Formula; Space group; System; Theory; Remark; Result
SrPtWO6; P312; -; GGA-PBEsol; -; formation energy from the elements -1.91 eV per atom
(11-20)-oriented Mn2AuC surface; R-3m; 4.3 Å slab; HSE; doubtful; electron work function 4.06 eV
SiO2 (silica); Cmc2_1; H_{O} (site 2 of 5), 1/16 substitution; TM; -; "total spin moment per cell 1 μB; maximum spin magnetic moment on a single atom 0.201 μB"
Ta2Ti2Mo5; Fmm2; -; WC; doubtful: it includes the strain energy of another functional's geometry; Ti4Mo5–Ta4Mo5 mixing energy (Fmmm endmembers as reference) 2.910 meV atom⁻¹
(100)-oriented SrNi2Si2N surface; I4/mmm; 7.6 Å slab; GGA-PBEsol; -; mean density of states in a window of roughly ±0.2 eV centred on E_F 0.399 states/eV per atom
Sr4Pd3AuZn4; Pm; -; GGA-PBEsol; -; "longitudinal sound speed in the polycrystalline material 3.593 km s⁻¹; v_t (polycrystal) 1.815 km s⁻¹; Debye temperature from elastic constants 216.7 K"
Ge3Si4C3; Cm; -; LDA; doubtful: it includes the strain energy of another functional's geometry; formation energy from the elements 0.26 eV per atom
Sr2MgRhO6; I4/m; -; HSE; not the ground state; net magnetic moment μ 0.30 μB/atom
Y3Pd2; P4/mbm; (100) surface, 15.4 Å film; HSE; -; computed band gap 0.00 eV
β-Sr2SiO4; P21/c; Hf substituting for Sr (8-fold site), 1 in 8; r²SCAN+D3(BJ); -; total spin moment per cell 2 μB
TiNbMoZn; P4mm; -; r²SCAN; -; "a 3.261 Å; c lattice constant 6.025 Å; crystallographic density D_x 7.827 g/cm^3; mean nearest-neighbor separation 2.735 Å; shortest interatomic distance d_min 2.727 Å"
(010)-oriented Sc2VC2 surface; C2/c; 9.7 Å slab; r²SCAN; -; computed band gap 0.00 eV
(100)-oriented Pd2PtGe2 surface; Cmc2_1; 7.6 Å slab; r²SCAN; doubtful; mean density of states in a window of roughly ±0.2 eV centred on E_F 0.352 states/eV per atom
Ni2Ge (dinickel germanide); P6_3/mmc; As_{Ni} (11-fold site), 1/24 substitution; GGA-PBEsol; -; "a 4.003 Å; c lattice constant 5.055 Å; average distance from the impurity site to the 11 nearest atoms 2.558 Å; volumetric strain based on volume per atom 2.394 %"
Nb4W3Mo2; P-3m1; (10-10) surface, 11.7 Å film; r²SCAN+SOC; -; electron work function 3.96 eV
Ga6AlAsSb6; R3m; neutral Sb-on-Ga antisite (site 2 of 6), 42-atom cell, from the pure elements; HSE; doubtful: it includes the strain energy of another functional's geometry; formation energy 2.24 eV